r²SCAN gives Ba$_2$SrTaO$_6$ [C2/m] an enthalpy of formation of -2.99 eV per atom.
r²SCAN gives Sc$_4$SbTeSe$_2$ [P2/m] an enthalpy of formation of -1.50 eV per atom.
r2SCAN+rVV10 predicts that NaScIn$_2$Br$_6$ [R3] has an enthalpy of formation of -1.42 eV per atom.
r²SCAN predicts that Nd$_2$Ir$_2$O$_7$ pyrochlore has an enthalpy of formation of -2.19 eV per atom.
r2SCAN+rVV10 gives MgTeCl$_6$ [C2/m] an enthalpy of formation of -1.26 eV per atom.
r2SCAN+rVV10 predicts that Cs2KYCl6 [P21/c] has an enthalpy of formation of -2.55 eV per atom.
r²SCAN gives LaY$_2$Pd$_9$ [P4/mmm] an enthalpy of formation of -0.86 eV per atom.
r²SCAN gives PdAu$_6$Zn$_2$ [C2/m] an enthalpy of formation of -0.12 eV per atom.